Relaxed structures from a DFT study of a Si vacancy near the interface of HfO2 on Si(001)

They can include metastable forms and reference structures, such as a clean host or a free molecule. Learned potentials proposed many of the starting structures, and made any amorphous part.

A periodic cell (H4Hf39O90Si103), relaxed in r2SCAN:
236
Lattice="10.8885 0 0 0 10.8885 0 -0.3885 -0.5417 31.6355" pbc="T T T"
O 1.31 9.34 0.15
O 1.18 4.131 0.255
Si 7.615 8.362 0.376
Si 0.144 10.476 0.397
Si 5.327 10.681 0.421
Si 2.399 3.063 0.533
Si 10.862 5.176 0.643
Si 7.425 3.163 0.727
Si 5.815 4.961 0.717
Si 2.368 8.209 0.689
Si 1.222 1.306 1.675
Si 9.303 9.469 1.681
Si 6.508 1.319 1.826
Si 9.287 4.016 1.912
Si 3.957 4.1 1.923
Si 6.675 6.782 1.894
Si 3.902 9.486 1.886
Si 1.12 6.735 1.969
Si 7.989 -0.031 3.103
Si 10.708 2.597 3.142
Si 2.528 0.007 3.181
Si 5.263 8.113 3.232
Si 10.603 8.142 3.197
Si 5.196 2.645 3.276
Si 2.57 5.434 3.273
Si 8.033 5.458 3.292
Si 9.332 1.294 4.537
Si 1.17 4.013 4.531
Si 1.132 9.511 4.524
Si 6.644 9.51 4.53
Si 3.853 1.31 4.631
Si 6.608 4.05 4.572
Si 3.892 6.795 4.63
Si 9.358 6.797 4.656
Si 5.269 -0.047 5.926
Si 10.674 -0.045 5.927
Si 7.984 2.678 5.91
Si 10.737 5.397 5.934
Si 2.496 8.158 5.928
Si 2.5 2.692 5.956
Si 5.25 5.404 5.958
Si 7.964 8.164 5.951
Si 1.137 1.327 7.293
Si 6.617 1.325 7.301
Si 9.352 4.041 7.27
Si 3.873 4.05 7.321
Si 1.176 6.772 7.324
Si 6.612 6.79 7.297
Si 3.886 9.494 7.281
Si 9.325 9.501 7.327
Si 2.526 -0.023 8.624
Si 8.004 5.425 8.613
Si 7.964 -0.029 8.694
Si 5.244 2.682 8.667
Si 10.687 2.69 8.662
Si 2.527 5.41 8.704
Si 5.227 8.128 8.655
Si 10.689 8.139 8.683
Si 3.86 1.308 10.024
Si 9.332 1.354 10.042
Si 6.628 4.093 9.963
Si 9.345 6.745 10.034
Si 1.18 9.536 10.013
Si 6.577 9.48 10.036
Si 1.161 4.018 10.059
Si 3.891 6.785 10.054
Si 7.969 2.766 11.345
Si 5.197 -0.048 11.402
Si 10.726 0.015 11.397
Si 2.515 2.638 11.435
Si 5.283 5.408 11.368
Si 10.716 5.397 11.423
Si 7.926 8.073 11.366
Si 2.52 8.178 11.383
Si 6.555 1.427 12.636
Si 9.349 9.452 12.607
Si 3.946 4.008 12.702
Si 1.216 6.792 12.743
Si 9.289 4.097 12.789
Si 6.592 6.727 12.814
Si 3.841 9.494 12.831
Si 1.153 1.341 12.908
Si 7.953 0.007 13.777
Si 2.759 5.49 14.023
Si 10.575 8.036 14.025
Si 5.25 2.69 14.157
Si 10.593 2.75 14.21
Si 7.999 5.449 14.237
Si 5.215 8.104 14.157
Si 2.48 -0.1 14.303
Si 6.649 9.62 15.157
Si 9.229 1.204 15.283
O 0.317 3.681 15.453
Si 1.112 9.161 15.502
Si 3.884 1.359 15.605
Si 6.665 3.984 15.588
Si 9.519 6.637 15.601
Si 4.032 6.694 15.686
Si 1.568 4.711 15.817
Si 8.112 8.305 16.365
Si 10.371 10.502 16.546
Si 1.854 7.061 16.566
Si 5.522 0.025 16.75
Si 7.719 2.233 16.776
Si 2.979 3.14 16.982
Si 5.288 5.165 17.126
O 9.151 9.482 17.199
O 6.936 7.7 17.298
O 6.621 1.111 17.369
O 4.233 3.968 17.751
O 10.607 0.422 17.987
H 8.423 2.784 17.962
H 1.72 7.232 18.045
O 4.999 9.904 17.964
O 2.38 2.442 18.353
O 5.857 5.761 18.556
Hf 5.997 7.998 19.007
Hf 9.227 10.238 19.249
Hf 0.957 1.467 19.424
O 7.744 8.961 19.405
O 3.906 7.886 19.539
O 1.697 10.354 19.503
O 8.668 6.065 19.704
Hf 3.683 9.996 19.661
O 10.564 2.967 19.752
O 8.092 0.9 19.904
O 4.326 1.066 19.929
O 5.998 3.001 20.063
Hf 3.945 3.172 20.103
O 10.153 8.77 20.242
Hf 9.969 4.819 20.427
Hf 6.8 4.951 20.416
O 2.523 4.567 20.453
O 5.507 9.728 20.607
O 10.498 0.401 20.74
O 6.609 7.102 20.718
Hf 6.233 0.898 20.757
O 8.442 3.737 20.922
O 4.832 5.075 21.012
O 2.064 1.962 21.054
Hf 3.336 6.619 21.099
Hf 8.445 7.873 21.138
Hf 0.883 9.606 21.423
Hf 9.198 1.902 21.462
O 0.554 5.323 21.631
O 1.554 7.688 21.562
O 2.961 10.058 21.602
O 7.678 9.842 21.86
O 7.301 1.853 22.229
O 4.006 2.915 22.202
O 9.227 6.218 22.249
Hf 1.78 3.786 22.294
O 4.473 7.649 22.278
O -0.189 2.849 22.521
O 6.881 4.963 22.496
O 5.232 0.447 22.632
Hf 3.207 0.847 22.707
Hf 5.742 9.088 22.716
O 10.182 8.694 22.788
O 3.079 5.462 22.934
Hf 0.239 6.793 23.018
O 1.08 -0.247 23.231
Hf 5.018 4.539 23.202
O 7.501 7.912 23.212
O 9.298 0.745 23.349
O 2.082 2.238 23.698
Hf 8.653 9.739 23.706
Hf 7.861 5.987 23.993
Hf 0.25 1.498 24.081
Hf 6.744 1.46 24.131
O 0.915 5.048 24.103
O 1.665 7.737 24.338
O 5.909 3.213 24.401
O 6.723 10.318 24.367
O 3.311 -0.269 24.475
O 5.771 5.968 24.524
O 5.006 8.573 24.733
O 9.932 6.654 24.785
Hf 2.648 5.997 24.975
O 3.666 4.249 25.096
O 8.571 4.407 25.206
Hf 1.663 9.586 25.26
O 0.275 2.871 25.536
O 5.151 1.282 25.622
O 8.006 1.504 25.745
O 8.88 9.615 25.692
O 0.736 0.411 25.776
Hf 10.549 4.814 25.765
O 7.687 7.036 25.819
Hf 4.76 10.23 25.904
Hf 5.717 7.243 26.093
Hf 4.42 2.989 26.381
O 3.703 6.845 26.497
O 1.439 5.698 26.572
Hf 9.433 7.771 26.565
O 0.358 8.718 26.706
O 3.041 9.491 26.786
Hf 7.841 3.276 26.863
O 5.978 4.165 26.889
O 6.239 9.181 27.041
Hf 8.026 -0.155 27.315
O 2.545 2.683 27.33
Hf 0.507 1.829 27.358
O 9.815 3.387 27.358
O 9.915 5.995 27.499
O 9.834 0.5 27.85
O 4.511 0.287 27.955
O 7.118 1.674 28.013
O 6.158 6.714 28.104
Hf 2.407 6.69 28.15
O 8.922 8.896 28.2
O 1.448 0.224 28.542
O 7.858 4.304 28.739
O 3.725 5.27 28.664
Hf -0.06 9.725 28.695
O 4.767 2.928 28.759
Hf 3.125 9.937 28.841
Hf 5.892 4.869 28.884
Hf 10.149 4.636 29.021
O 1.632 8.473 29.003
O 0.571 2.979 29.083
Hf 2.55 3.612 29.148
O 6.943 -0.477 29.189
O 1.252 5.374 29.188
O 4.327 8.362 29.178
Hf 6.327 8.454 29.185
Hf 5.659 1.144 29.282
O 7.466 7.341 30.479
O 10.21 10.25 30.509
O 4.395 -0.093 30.615
O 2.79 2.422 30.738
O 5.372 4.851 30.791
H 7.233 2.286 30.875
O 9.785 5.123 30.9
H 2.637 6.993 31.167
O 6.045 8.983 31.552

A periodic cell (H4Hf39O90Si103), relaxed in r2SCAN:
236
Lattice="10.8885 0 0 0 10.8885 0 -0.3885 -0.5417 31.6355" pbc="T T T"
O 1.3 9.379 0.146
O 1.165 4.175 0.245
Si 7.622 8.399 0.392
Si 0.124 10.502 0.398
Si 5.332 10.715 0.407
Si 2.363 3.089 0.55
Si 10.829 5.205 0.624
Si 7.409 3.193 0.725
Si 5.801 4.992 0.721
Si 2.356 8.241 0.676
Si 1.192 1.338 1.678
Si 9.295 9.506 1.7
Si 6.497 1.351 1.823
Si 9.27 4.047 1.909
Si 3.935 4.135 1.919
Si 1.095 6.769 1.945
Si 6.662 6.818 1.893
Si 3.895 9.521 1.864
Si 7.975 0.01 3.108
Si 10.686 2.633 3.143
Si 2.521 0.04 3.163
Si 5.249 8.153 3.223
Si 10.599 8.175 3.196
Si 5.184 2.682 3.266
Si 2.543 5.476 3.26
Si 8.021 5.493 3.285
Si 9.313 1.337 4.539
Si 1.147 4.054 4.525
Si 6.629 9.546 4.526
Si 1.127 9.553 4.511
Si 3.841 1.344 4.615
Si 6.591 4.089 4.562
Si 3.87 6.839 4.614
Si 9.349 6.83 4.647
Si 5.255 -0.008 5.918
Si 10.667 -0.003 5.912
Si 2.489 2.731 5.931
Si 7.965 2.724 5.907
Si 5.229 5.446 5.938
Si 10.717 5.435 5.938
Si 2.486 8.209 5.92
Si 7.956 8.196 5.936
Si 1.129 1.376 7.271
Si 6.6 1.368 7.289
Si 3.855 4.089 7.298
Si 9.319 4.088 7.279
Si 1.166 6.822 7.307
Si 6.596 6.825 7.274
Si 3.875 9.542 7.282
Si 9.32 9.538 7.302
Si 2.514 0.04 8.617
Si 10.681 2.737 8.641
Si 7.953 5.465 8.627
Si 5.231 8.165 8.636
Si 7.96 0.007 8.662
Si 5.224 2.728 8.651
Si 2.517 5.459 8.677
Si 10.679 8.184 8.668
Si 3.841 1.384 10.023
Si 9.34 1.375 10.001
Si 1.129 4.1 10.03
Si 6.577 4.12 9.992
Si 3.91 6.803 10.024
Si 9.309 6.808 10.013
Si 6.579 9.525 10.011
Si 1.178 9.579 9.992
Si 7.974 2.77 11.297
Si 2.557 8.214 11.313
Si 5.196 -0.002 11.355
Si 10.729 0.057 11.382
Si 2.493 2.76 11.409
Si 5.229 5.432 11.433
Si 10.66 5.463 11.397
Si 7.921 8.137 11.375
Si 6.575 1.437 12.592
Si 1.206 6.872 12.647
Si 9.342 9.524 12.629
Si 1.157 1.44 12.83
Si 3.818 4.104 12.826
Si 9.255 4.101 12.753
Si 6.589 6.778 12.815
Si 3.878 9.511 12.764
Si 7.962 0.066 13.836
Si 10.701 8.166 13.993
Si 2.505 -0.024 14.116
Si 5.272 2.709 14.071
Si 10.655 2.867 14.187
Si 7.934 5.41 14.226
Si 2.486 5.595 14.158
Si 5.191 8.104 14.165
Si 6.776 9.497 15.185
Si 9.191 1.394 15.308
Si 4.002 1.242 15.418
Si 9.693 6.537 15.388
Si 1.18 9.439 15.438
Si 0.701 4.714 15.463
Si 6.456 4.061 15.628
Si 3.78 6.904 15.708
O 3.062 2.412 16.132
Si 10.396 -0.203 16.493
Si 8.318 8.211 16.452
Si 5.629 -0.047 16.762
Si 7.629 2.37 16.79
O 1.404 4.255 16.915
Si 4.862 5.209 17.087
Si 2.104 7.988 17.053
Si 2.878 3.579 17.25
O 9.289 9.498 17.168
O 6.644 1.135 17.332
O 7.166 7.597 17.39
H 2.937 9.172 17.6
O 10.666 0.532 17.974
H 8.349 2.919 17.969
O 5.209 9.894 18.072
O 5.572 5.797 18.493
O 2.664 2.662 18.618
Hf 6 7.963 18.978
Hf 9.317 10.26 19.206
O 7.757 9.042 19.424
Hf 1.045 1.549 19.456
O 1.713 10.448 19.544
O 3.901 7.812 19.597
Hf 3.664 9.911 19.631
O 5.941 3.211 19.698
O 8.763 6.142 19.681
O 10.623 3.008 19.81
O 8.139 0.884 19.869
O 4.468 0.948 20.066
O 10.18 8.789 20.23
Hf 4.055 3.083 20.3
Hf 6.752 4.937 20.368
Hf 9.961 4.853 20.486
O 2.595 4.511 20.571
O 6.641 7.062 20.645
O 10.532 0.448 20.719
O 5.451 9.504 20.663
Hf 6.349 0.484 20.797
O 8.406 3.738 20.862
O 2.115 1.923 21.137
O 4.865 5.018 21.142
Hf 3.311 6.543 21.13
Hf 8.476 7.861 21.085
Hf 9.172 1.915 21.426
Hf 0.895 9.619 21.426
O 0.6 5.339 21.642
O 1.564 7.692 21.602
O 2.963 10.009 21.599
O 7.583 9.886 21.879
O 7.226 1.792 22.13
O 9.25 6.2 22.229
O 4.165 2.778 22.342
Hf 1.757 3.769 22.349
O 4.466 7.523 22.341
O -0.222 2.853 22.543
O 6.921 4.963 22.491
O 5.25 0.272 22.692
Hf 3.23 0.784 22.732
O 10.142 8.68 22.76
Hf 5.685 8.966 22.797
O 3.104 5.37 23.002
Hf 0.252 6.8 23.036
O 1.062 -0.283 23.238
O 7.503 7.904 23.172
O 9.259 0.731 23.306
Hf 5.09 4.491 23.277
O 2.073 2.19 23.712
Hf 8.626 9.727 23.712
Hf 7.869 5.986 23.978
Hf 6.709 1.426 24.063
Hf 0.232 1.464 24.074
O 0.908 5.02 24.108
O 1.673 7.691 24.376
O 3.284 -0.333 24.49
O 6.188 3.261 24.451
O 5.779 5.967 24.545
O 6.732 10.283 24.491
O 9.933 6.652 24.781
O 4.972 8.543 24.768
Hf 2.663 5.928 24.999
O 3.716 4.173 25.159
O 8.585 4.427 25.174
Hf 1.655 9.546 25.297
O 5.061 1.321 25.503
O 0.264 2.838 25.535
O 8.008 1.467 25.69
O 8.958 9.603 25.671
O 0.707 0.375 25.779
Hf 10.535 4.78 25.762
O 7.674 7.058 25.805
Hf 4.776 10.246 25.892
Hf 5.704 7.224 26.135
Hf 4.346 2.911 26.506
O 3.684 6.806 26.525
O 1.423 5.635 26.575
Hf 9.428 7.747 26.566
Hf 7.751 3.265 26.728
O 0.375 8.658 26.758
O 3.06 9.471 26.798
O 5.896 4.162 26.906
O 6.238 9.182 27.045
Hf 8.005 -0.157 27.251
O 9.725 3.339 27.315
Hf 0.443 1.804 27.361
O 2.47 2.675 27.386
O 9.883 5.96 27.479
O 4.484 0.347 27.906
O 9.798 0.468 27.853
O 7.041 1.67 27.909
O 6.151 6.716 28.13
Hf 2.326 6.656 28.151
O 8.888 8.872 28.188
O 1.415 0.205 28.538
O 7.814 4.289 28.696
O 3.651 5.268 28.716
Hf -0.08 9.706 28.708
O 4.726 2.931 28.789
Hf 3.127 9.931 28.826
Hf 5.856 4.864 28.882
Hf 10.016 4.59 28.995
O 1.649 8.469 29.027
O 0.469 2.963 29.084
O 6.954 -0.441 29.168
Hf 2.44 3.625 29.19
O 1.16 5.362 29.186
O 4.395 8.445 29.217
Hf 6.384 8.479 29.19
Hf 5.653 1.153 29.264
O 7.507 7.377 30.504
O 10.173 10.253 30.509
O 4.406 -0.043 30.606
O 2.733 2.418 30.748
O 5.377 4.881 30.795
H 7.21 2.319 30.868
O 9.723 5.109 30.883
H 2.622 7.02 31.156
O 6.067 9.028 31.552

A periodic cell (H4Hf39O90Si103), relaxed in r2SCAN:
236
Lattice="10.8885 0 0 0 10.8885 0 -0.3885 -0.5417 31.6355" pbc="T T T"
O 1.293 9.448 0.141
O 1.206 4.283 0.198
Si 7.605 8.441 0.345
Si 0.081 10.531 0.395
Si 5.314 10.763 0.402
Si 2.342 3.128 0.562
Si 10.824 5.256 0.622
Si 7.408 3.226 0.716
Si 5.793 5.025 0.706
Si 2.334 8.296 0.676
Si 1.157 1.381 1.677
Si 9.271 9.53 1.704
Si 6.494 1.388 1.827
Si 9.276 4.077 1.906
Si 3.933 4.166 1.922
Si 6.661 6.857 1.869
Si 3.886 9.564 1.864
Si 1.085 6.817 1.954
Si 7.969 0.045 3.121
Si 2.511 0.086 3.163
Si 10.68 2.674 3.164
Si 5.255 8.193 3.217
Si 10.59 8.215 3.213
Si 5.186 2.719 3.279
Si 2.543 5.517 3.266
Si 8.025 5.536 3.276
Si 1.155 4.091 4.545
Si 1.13 9.594 4.525
Si 6.63 9.577 4.542
Si 3.842 1.377 4.629
Si 9.316 1.37 4.559
Si 6.605 4.13 4.569
Si 3.882 6.878 4.62
Si 9.349 6.859 4.663
Si 5.262 0.026 5.941
Si 10.679 0.036 5.936
Si 7.976 2.764 5.928
Si 2.502 8.249 5.935
Si 2.499 2.764 5.956
Si 5.248 5.489 5.951
Si 10.725 5.471 5.962
Si 7.964 8.23 5.959
Si 1.142 1.408 7.31
Si 6.618 1.404 7.315
Si 3.881 4.123 7.312
Si 9.335 4.119 7.314
Si 1.189 6.856 7.327
Si 6.614 6.858 7.311
Si 3.89 9.575 7.318
Si 9.337 9.57 7.325
Si 7.988 0.045 8.691
Si 2.536 0.077 8.663
Si 5.251 2.771 8.681
Si 10.697 2.769 8.69
Si 2.548 5.487 8.694
Si 7.977 5.497 8.672
Si 5.251 8.198 8.681
Si 10.707 8.222 8.691
Si 6.608 4.146 10.047
Si 9.355 6.839 10.046
Si 1.204 9.602 10.037
Si 6.609 9.57 10.046
Si 3.872 1.435 10.062
Si 9.359 1.404 10.063
Si 1.177 4.126 10.065
Si 3.934 6.816 10.065
Si -0.113 0.096 11.439
Si 5.235 0.057 11.393
Si 7.984 2.787 11.38
Si 10.726 5.498 11.43
Si 2.587 8.228 11.355
Si 7.97 8.18 11.396
Si 2.537 2.804 11.478
Si 5.248 5.446 11.494
Si 6.538 1.505 12.713
Si 1.267 6.88 12.73
Si 9.378 9.565 12.674
Si 9.345 4.122 12.775
Si 6.639 6.814 12.821
Si 3.891 9.577 12.766
Si 1.229 1.457 12.908
Si 3.855 4.129 12.946
Si 7.989 0.115 13.879
Si -0.143 8.198 14.037
Si 5.26 8.203 14.122
Si 2.617 0.037 14.216
Si 8.02 5.446 14.198
Si 5.182 2.678 14.281
Si -0.135 2.923 14.257
Si 2.56 5.641 14.305
Si 6.801 9.549 15.233
Si 9.278 1.422 15.32
Si 9.728 6.573 15.421
Si 1.261 9.455 15.465
Si 6.608 4.084 15.583
Si 0.713 4.802 15.595
Si 3.924 1.252 15.741
Si 3.956 7.048 15.722
Si 8.348 8.241 16.425
Si 10.45 -0.209 16.481
Si 5.658 -0.007 16.795
Si 7.712 2.378 16.791
Si 5.181 5.374 16.991
Si 2.247 8.039 17.094
O 3.907 4.326 17.185
O 1.196 4.434 17.183
O 9.29 9.536 17.173
O 6.724 1.154 17.341
O 7.279 7.659 17.504
H 3.038 9.273 17.662
O -0.195 0.511 17.992
H 8.383 2.923 18.004
Si 2.551 4.153 18.016
O 5.314 9.979 18.197
O 5.766 5.691 18.543
O 2.552 2.572 18.557
Hf 6.177 7.89 19.103
Hf 9.342 10.266 19.185
Hf 1.078 1.43 19.418
O 9.805 6.161 19.432
O 2.807 4.831 19.492
O 4.06 7.791 19.595
Hf 3.763 9.852 19.625
O 1.813 10.428 19.595
O 7.925 8.931 19.676
O 10.535 2.767 19.785
O 10.479 8.811 19.887
O 8.088 0.773 19.975
O 5.843 2.786 19.952
Hf 3.871 2.99 20.317
O 4.252 0.898 20.382
Hf 6.639 4.666 20.408
O 7.128 6.681 20.433
Hf 10.256 4.641 20.502
O 8.437 3.777 20.629
Hf 9.028 7.476 20.654
O 5.58 9.556 20.727
O 10.535 0.343 20.791
Hf 6.271 0.706 20.911
Hf 3.356 6.465 21.032
O 2.008 2.248 21.074
O 4.713 4.781 21.139
Hf 9.183 1.93 21.364
Hf 0.909 9.524 21.375
O 1.048 5.072 21.538
O 1.663 7.579 21.508
O 2.865 10.003 21.744
O 7.238 2.023 22.101
O 9.468 5.871 22.092
O 4.706 7.381 22.113
O 10.176 8.313 22.273
O 7.44 10.249 22.413
O 3.897 2.807 22.486
O 6.866 4.838 22.485
O 10.607 2.879 22.593
Hf 5.822 8.86 22.747
Hf 1.796 3.558 22.767
O 5.335 0.308 22.921
Hf 3.372 0.69 22.874
Hf 0.412 6.599 22.928
O 3.132 5.377 22.997
O 7.655 7.88 23.019
O 9.149 0.81 23.249
Hf 5.092 4.36 23.398
Hf 9.036 9.582 23.408
O 0.358 10.19 23.471
O 1.823 1.743 23.682
Hf 7.864 5.989 23.878
Hf 7.12 1.32 24.038
O 0.911 4.944 24.131
Hf -0.061 1.403 24.266
O 1.628 7.61 24.311
O 3.108 10.233 24.372
O 6.19 2.991 24.531
O 5.732 5.939 24.493
O 9.922 6.669 24.628
O 5.211 8.693 24.677
Hf 2.68 5.947 25.021
O 3.602 4.115 25.118
O 8.552 4.468 25.103
Hf 1.456 9.486 25.286
O 4.171 1.371 25.395
O 8.838 9.546 25.354
O 6.505 0.041 25.453
O 8.464 1.651 25.587
O 0.291 2.888 25.562
O 7.622 7.01 25.702
Hf 10.473 4.806 25.774
O 0.655 0.389 25.868
Hf 4.579 10.351 25.863
Hf 5.69 7.267 26.137
O 1.385 5.718 26.549
O 3.678 6.867 26.48
Hf 9.337 7.76 26.459
Hf 4.164 2.881 26.589
Hf 7.671 3.3 26.659
O 0.254 8.639 26.723
O 2.898 9.471 26.817
O 5.795 4.176 26.855
Hf 7.814 -0.158 27.067
O 6.049 9.087 27.102
O 9.671 3.437 27.282
Hf 0.312 1.842 27.429
O 9.789 6.015 27.414
O 2.321 2.768 27.504
O 6.874 1.669 27.663
O 9.659 0.49 27.802
O 4.363 0.377 27.894
O 8.76 8.917 28.003
O 6.076 6.715 28.117
Hf 2.265 6.725 28.161
O 1.268 0.25 28.58
O 7.736 4.295 28.649
O 3.545 5.289 28.721
Hf -0.258 9.756 28.678
O 4.701 2.943 28.802
Hf 5.761 4.851 28.847
Hf 2.973 9.955 28.802
Hf 9.88 4.668 28.99
O 1.492 8.507 28.999
O 6.876 -0.415 29.059
O 0.297 3.033 29.148
Hf 5.59 1.152 29.215
O 1.036 5.46 29.153
O 4.213 8.428 29.217
Hf 6.22 8.503 29.172
Hf 2.263 3.714 29.282
O 7.47 7.45 30.44
O 10.066 10.225 30.506
O 4.402 -0.004 30.588
O 2.673 2.422 30.741
O 5.348 4.91 30.775
H 7.195 2.335 30.857
O 9.675 5.155 30.895
H 2.581 7.073 31.143
O 6.027 9.063 31.52

A periodic cell (H4Hf39O90Si103, charge -1, net moment 1 μB), relaxed in r2SCAN:
236
Lattice="10.8885 0 0 0 10.8885 0 -0.3885 -0.5417 31.6355" pbc="T T T"
O 1.304 9.323 0.15
O 1.171 4.13 0.266
Si 7.617 8.368 0.379
Si 0.144 10.464 0.395
Si 5.34 10.699 0.42
Si 2.39 3.061 0.538
Si 10.851 5.175 0.645
Si 7.418 3.163 0.735
Si 5.807 4.963 0.715
Si 2.37 8.201 0.691
Si 1.217 1.298 1.675
Si 9.304 9.464 1.691
Si 6.509 1.321 1.844
Si 9.281 4.013 1.918
Si 3.953 4.094 1.927
Si 6.672 6.781 1.894
Si 3.906 9.489 1.876
Si 1.116 6.729 1.973
Si 7.987 -0.038 3.114
Si 10.7 2.586 3.143
Si 2.526 -0.001 3.18
Si 5.256 8.109 3.23
Si 10.601 8.134 3.207
Si 5.19 2.643 3.288
Si 2.56 5.423 3.279
Si 8.025 5.453 3.297
Si 9.329 1.287 4.546
Si 1.16 3.996 4.538
Si 1.13 9.505 4.529
Si 6.638 9.498 4.536
Si 3.845 1.301 4.638
Si 6.601 4.046 4.583
Si 3.884 6.788 4.63
Si 9.355 6.785 4.665
Si 5.26 -0.061 5.933
Si 10.669 -0.055 5.935
Si 7.977 2.668 5.919
Si 10.728 5.376 5.945
Si 2.489 8.147 5.935
Si 2.49 2.677 5.968
Si 5.238 5.397 5.965
Si 7.956 8.149 5.959
Si 1.129 1.311 7.309
Si 6.61 1.312 7.305
Si 3.865 4.039 7.329
Si 9.335 4.027 7.29
Si 1.174 6.751 7.326
Si 6.599 6.776 7.308
Si 3.878 9.481 7.293
Si 9.32 9.486 7.332
Si 2.514 -0.048 8.642
Si 7.973 5.405 8.635
Si 7.957 -0.045 8.699
Si 5.236 2.666 8.672
Si 10.673 2.673 8.678
Si 2.526 5.401 8.717
Si 5.222 8.117 8.67
Si 10.677 8.107 8.679
Si 3.852 1.298 10.03
Si 6.608 4.061 9.998
Si 9.316 6.735 10.041
Si 1.172 9.479 10.014
Si 9.319 1.323 10.057
Si 1.145 4.019 10.06
Si 3.903 6.767 10.08
Si 6.569 9.472 10.053
Si 5.19 -0.056 11.415
Si 10.723 -0.042 11.38
Si 2.497 2.631 11.42
Si 7.966 2.742 11.373
Si 5.27 5.38 11.422
Si 10.667 5.378 11.421
Si 2.521 8.141 11.409
Si 7.912 8.066 11.396
Si 9.324 9.449 12.645
Si 6.54 1.408 12.669
Si 3.864 4.022 12.747
Si 1.197 6.731 12.742
Si 1.103 1.332 12.835
Si 9.349 4 12.82
Si 3.844 9.483 12.846
Si 6.609 6.704 12.863
Si 7.97 0.037 13.85
Si 10.651 8.062 14.021
Si 2.518 5.337 14.113
Si 2.482 -0.014 14.237
Si 5.216 2.714 14.156
Si -0.016 2.879 14.22
Si 5.169 8.047 14.187
Si 8.04 5.364 14.254
Si 9.3 1.371 15.233
Si 6.656 9.564 15.167
Si 1.102 9.347 15.455
Si 3.808 1.462 15.617
Si 6.594 4.018 15.609
Si 9.629 6.588 15.575
Si 3.845 6.649 15.658
Si 8.183 8.29 16.418
Si 10.336 -0.267 16.511
Si 5.507 0.044 16.746
Si 7.712 2.28 16.741
Si 1.958 7.565 16.768
O 1.576 4.293 16.88
Si 2.792 3.224 17.079
Si 5.181 5.214 17.134
Si 0.531 5.611 17.239
O 9.18 9.516 17.186
O 6.643 1.117 17.313
O 7.016 7.681 17.343
O 4.1 4.052 17.745
H 8.396 2.84 17.939
O 10.634 0.437 17.992
O 5.008 9.935 17.985
H 2.295 8.211 18.057
O 2.48 2.347 18.434
O 5.826 5.785 18.544
Hf 6.019 8.014 19.028
Hf 9.256 10.256 19.258
Hf 1.017 1.385 19.445
O 7.747 9.013 19.423
O 3.956 7.887 19.588
O 1.704 10.3 19.553
O 10.625 2.872 19.718
Hf 3.708 9.994 19.699
O 8.713 6.2 19.779
O 8.119 0.923 19.863
Hf 10.181 4.88 19.879
O 4.354 1.06 19.996
O 6.008 3.026 20.034
Hf 3.966 3.173 20.125
O 10.16 8.78 20.26
Hf 6.865 4.979 20.409
O 2.496 4.563 20.465
O 8.575 3.829 20.6
O 5.513 9.726 20.635
O 6.604 7.118 20.726
O 10.506 0.404 20.77
Hf 6.287 0.902 20.77
O 4.843 5.079 21.016
O 2.076 1.951 21.086
Hf 3.368 6.618 21.12
Hf 8.449 7.887 21.154
Hf 9.24 2.045 21.342
O 0.344 5.277 21.483
Hf 0.884 9.588 21.463
O 1.535 7.647 21.564
O 2.975 10.07 21.647
O 7.637 9.937 21.891
O 7.359 1.974 22.161
O 4.038 2.916 22.208
Hf 1.696 3.8 22.256
O 4.468 7.656 22.315
O 9.148 6.352 22.399
O -0.198 2.832 22.539
O 6.922 4.949 22.466
O 5.288 0.511 22.647
Hf 3.241 0.901 22.703
Hf 5.722 9.124 22.746
O 10.168 8.726 22.796
O 3.051 5.443 22.915
Hf 0.171 6.762 22.971
Hf 5.038 4.535 23.185
O 7.437 7.983 23.233
O 1.057 -0.271 23.273
O 9.232 0.79 23.407
O 2.065 2.257 23.675
Hf 8.64 9.772 23.709
O 0.872 5.046 24.029
Hf 7.848 6.022 23.995
Hf 0.231 1.484 24.073
Hf 6.822 1.503 24.07
O 1.647 7.736 24.325
O 6.012 3.255 24.358
O 6.693 10.37 24.434
O 3.324 -0.232 24.469
O 5.745 5.999 24.496
O 4.982 8.602 24.741
O 9.951 6.666 24.819
Hf 2.632 5.998 24.928
O 3.681 4.246 25.078
O 8.555 4.431 25.203
Hf 1.68 9.592 25.239
O 0.262 2.869 25.526
O 5.154 1.359 25.589
Hf 10.527 4.812 25.749
O 8.882 9.627 25.697
O 0.752 0.415 25.79
O 8.008 1.522 25.767
O 7.668 7.057 25.826
Hf 4.803 10.294 25.875
Hf 5.691 7.265 26.081
Hf 4.384 3.001 26.402
O 1.425 5.665 26.527
O 3.673 6.84 26.469
Hf 9.431 7.781 26.555
O 0.367 8.719 26.711
Hf 7.81 3.293 26.84
O 3.074 9.503 26.767
O 5.948 4.183 26.887
O 6.242 9.204 27.04
Hf 8.021 -0.132 27.305
Hf 0.49 1.833 27.349
O 2.517 2.699 27.34
O 9.789 3.391 27.345
O 9.909 5.999 27.495
O 4.513 0.332 27.93
O 9.834 0.501 27.856
O 7.117 1.704 28.024
Hf 2.352 6.676 28.101
O 6.129 6.732 28.097
O 8.917 8.901 28.204
O 1.448 0.227 28.545
O 7.838 4.331 28.732
O 3.689 5.29 28.659
Hf -0.056 9.726 28.684
O 4.744 2.952 28.766
Hf 3.137 9.939 28.789
Hf 5.867 4.89 28.876
Hf 10.104 4.634 29.01
O 1.653 8.468 28.983
O 0.541 2.983 29.084
O 6.946 -0.449 29.185
Hf 2.516 3.625 29.155
O 1.215 5.376 29.168
O 4.378 8.432 29.218
Hf 6.361 8.476 29.171
Hf 5.652 1.167 29.278
O 7.472 7.347 30.485
O 10.212 10.237 30.507
O 4.424 -0.042 30.63
O 2.771 2.432 30.739
O 5.357 4.858 30.79
H 7.232 2.28 30.886
O 9.773 5.115 30.902
H 2.635 6.978 31.172
O 6.068 9.007 31.568
